Formula  Symmetry  System  Method  E<sub>vac</sub> − E<sub>VBM</sub> [eV]
NiMnF<sub>6</sub> (11-20) surface  R-3  9.9 Å film  r2SCAN+rVV10  8.27